transition-state theory on HSE06-D3(BJ)//r2SCAN+rVV10 with a CCSD(T) cluster correction run on (101)-oriented alpha-cristobalite SiO₂ with a silanol number of 4.9 OH/nm2 (all single silanols), reaction O-Si(SiCl3)(OH)2* + H2O → O-Si(OH)3* + SiHCl3 (co-reactant's ligand exchange; following O-H* + Si2Cl6 → O-Si(SiCl3)Cl2* + HCl and then O-Si(SiCl3)Cl2* + H2O → O-Si(SiCl3)Cl(OH)* + HCl and then O-Si(SiCl3)Cl(OH)* + H2O → O-Si(SiCl3)(OH)2* + HCl; the grafted Si is bonded to one O of the surface; SiCl3 = trichlorosilyl), lateral cell size 1.63 nm² (remark: r2SCAN+rVV10 missed its lab check on barriers; a higher saddle may lie on the way) finished: log10(k/s⁻¹) from the adsorbed state at 300 °C = 0.3, log10(k/s⁻¹) from the adsorbed state at 400 °C = 1.9